Q: What does r²SCAN give for a neutral missing boron atom (v_B) in CaMoB3 (#11) (2e site (0.57, 0.25, 0.03), under B-rich conditions)?
A: The unrelaxed formation energy is 3.15 eV and the change of net moment is 0.0 μB.

Task: estimate the r²SCAN result for a neutral missing sulfur atom (v_S) in spinel CoRh2S4 (under sulfur-rich conditions).
Answer: unrelaxed formation energy 3.20 eV and change of net moment 0.0 μB

Q: What does r2SCAN+rVV10 give for a neutral In vacancy in In7GaP8 (F-43m) (site 4a at 0 0 0, In-rich)?
A: The unrelaxed formation energy is 5.06 eV.

Task: estimate the r²SCAN result for a neutral missing oxygen atom (v_O) in pyrochlore iridate Y2Ir2O7 (48f site at (0.41, 0.12, 0.12), O-rich conditions).
Answer: unrelaxed formation energy 4.46 eV and change of net moment 0.1 μB

Task: estimate the r²SCAN result for a neutral missing yttrium atom (v_Y) in C14 YMg2 (under yttrium-rich conditions).
Answer: unrelaxed formation energy 2.07 eV

Task: estimate the r²SCAN result for a neutral Te vacancy in La2N2Te (C2/c) (Te-rich).
Answer: unrelaxed formation energy 4.23 eV and change of net moment 0.0 μB

Q: What does r²SCAN give for a neutral missing oxygen atom (v_O) in clinopyroxene magnesium metagermanate (#15) (8f site at (0.12, 0.26, 0.12), O-rich conditions)?
A: The unrelaxed formation energy is 4.46 eV and the change of net moment is 0.0 μB.

Q: What does r²SCAN give for a neutral missing manganese atom (v_Mn) in beta-Mn3Al9Si (under manganese-rich conditions)?
A: The unrelaxed formation energy is 1.66 eV and the change of net moment is -2.1 μB.

Q: What does r2SCAN+rVV10 give for a neutral P vacancy in La8PTe4S3 (R-3m) (P-rich)?
A: The unrelaxed formation energy is 4.83 eV.

Task: estimate the r²SCAN result for a neutral missing nickel atom (v_Ni) in CoNiSi4 (#123) (under nickel-rich conditions).
Answer: unrelaxed formation energy 2.94 eV and change of net moment 0.0 μB

Q: What does r²SCAN give for a neutral C vacancy in Sc3RuC4 (Immm) (C-rich)?
A: The unrelaxed formation energy is 1.94 eV and the change of net moment is 0.0 μB.

Task: estimate the r2SCAN+rVV10 result for a neutral O vacancy in C2H6BaN8O4 (C2/c) (site 8f at 0.01 0.25 0.57, O-rich).
Answer: unrelaxed formation energy 6.56 eV and change of net moment 0.0 μB